At the MACE-MPA-0 (machine-learned potential) level, Cd substituting for In (Cd_In) (site 2 of 4) in AlGaIn4Sb6 (C2) (1/12 substitution) shows a substitution energy of 0.05 eV.
At the DFT-PBEsol level, P replacing N in NiLaSiN (P4/nmm) (1 out of 8) shows a substitution energy of 1.73 eV.